First-principles data

| Formula | Space group | Method | Calculated bandgap [eV] |
|---|---|---|---|
| In2CS | No. 156 | HSE06 | 0.47 |